First-principles data

DFT (PBE) run on intermetallic ZrPtSn (space group #216) finished: crystal density = 10.21 g/cm³, formation energy with respect to competing phases = -199 meV/atom, E_coh per atom = 5.99 eV per atom
r2SCAN meta-GGA run on plutonium molybdenum silicide Pu₂Mo₃Si₄ (space group #14) finished: crystal density = 9.69 g/cm³, formation energy with respect to competing phases = -28 meV/atom, E_coh per atom = 5.23 eV per atom, DOS at the Fermi level = 0.78 per eV per atom
r2SCAN meta-GGA run on Li2YbO2 (space group P-3m1) finished: crystal density = 6.91 g/cm³, E_coh per atom = 4.57 eV per atom
r²SCAN+U run on BeCr₁₂GeO₂₁ (space group #2) finished: crystal density = 5.12 g/cm³, formation energy with respect to competing phases = 67 meV/atom
r2SCAN meta-GGA run on La₂O₂(O₂) (space group #12) finished: crystal density = 6.10 g/cm³, formation energy with respect to competing phases = -67 meV/atom, E_coh per atom = 6.35 eV per atom
r2SCAN meta-GGA run on BiBO3 (space group R-3c) finished: crystal density = 6.81 g/cm³, formation energy with respect to competing phases = 16 meV/atom, E_coh per atom = 5.34 eV per atom
r²SCAN+U run on manganese zirconium fluoride MnZrF₆ (space group #74) finished: crystal density = 2.46 g/cm³ [lab value: MnZrF6 (cubic, ordered ReO3 type, Fm-3m): density = 3.177 g/cm³ (X-ray density)]
DFT (PBE) run on intermetallic Ta₃Ir₁₃ (space group #123) finished: crystal density = 21.09 g/cm³, E_coh per atom = 7.97 eV per atom, DOS at the Fermi level = 0.68 per eV per atom